Simulation summary

At the LAK on r2SCAN geometries level, an O atom (bonded to 3 In and 1 Zn; to 3 In without the defect; 3.36 Å from the defect) at an O vacancy holding one H (charge -1; as H on metal; the missing O was bonded to 4 In; nearest metals In at 1.7 Å, In at 2.2 Å, In at 2.3 Å, In at 2.6 Å and In at 3.7 Å) in amorphous oxide with a metal composition of In:Ga:Zn = 5:1:6 (remark: such values missed their lab check; a learned potential made the glass; it may ionize in a larger cell; metals trap two of the electrons, and in HSE06 such forms are almost never as stable as charge +1) shows a ¹⁷O C_Q of -2.69 MHz.
According to LAK on r2SCAN geometries, an O atom (bonded to 3 Ga and 1 Zn at 1.92 to 2.06 Å) in amorphous oxide with a metal composition of In:Ga:Zn = 1:2:1 (undefected host, quenched structure no. 1) (remark: such values missed their lab check; a learned potential made the glass) has a ¹⁷O C_Q of 2.81 MHz.
At the HSE06 on r2SCAN geometries level, an O atom (bonded to 3 In; 3.85 Å from the defect) at interstitial H (charge -1; as H on metal; nearest metals In at 1.9 Å, In at 2.0 Å, In at 2.8 Å, In at 2.8 Å and In at 3.1 Å) in glassy In2O3 (remark: such values missed their lab check; a learned potential made the glass; usually not the lowest form at this charge; includes a lasting rearrangement of the glass) shows a ¹⁷O C_Q of 2.48 MHz.
At the DFT (r2SCAN) level, an O atom (bonded to 2 In and 1 Zn; to 2 In and 1 Ga without the defect; 2.14 Å from the defect) at an O vacancy (charge +2; the missing O was bonded to 2 In and 2 Zn; nearest metals Zn at 1.8 Å, Zn at 2.1 Å, In at 2.3 Å, In at 2.7 Å and Ga at 3.3 Å) in amorphous oxide with a metal composition of In:Ga:Zn = 2:1:1 (remark: such values missed their lab check; a learned potential made the glass; includes a lasting rearrangement of the glass) shows a ¹⁷O C_Q of 6.04 MHz and a ηQ of 0.50.